{"formula": "Ta3Ni5Sb5", "sg": "C2, no. 5", "xc": "r2SCAN shifted to the HSE06 gap", "calculated onset above band gap [eV]": 0.48, "onset of direct absorption at 10 per μm [eV]": 1.58, "direct absorption at 589 nm [per μm]": 42, "efficiency of an ideal solar cell 0.5 μm thick by direct absorption [%]": 17.2}
{"formula": "Ba2In2Si3O10S", "sg": "Pca21", "xc": "r2SCAN shifted to the HSE06 gap", "onset of direct absorption at 1 per μm [eV]": 5.11, "calculated onset above band gap [eV]": 0.66, "onset of direct absorption at 10 per μm [eV]": 5.77, "direct absorption at 589 nm [per μm]": 0.00, "efficiency of an ideal solar cell 0.5 μm thick by direct absorption [%]": 0.0}
{"formula": "La2Rh4InGe3", "sg": "P-4m2, no. 115", "xc": "r2SCAN", "nearest neighbours (Rh–Ge) [Å]": 2.44, "nearest neighbours (Rh–In) [Å]": 2.63, "nearest neighbours (La–Rh) [Å]": 3.24}
{"formula": "ZnMnTeSe", "sg": "R3m", "xc": "r2SCAN+SOC", "magnetic anisotropy constant [MJ/m³]": 0.14, "magnetic anisotropy energy [meV per magnetic atom]": 0.090}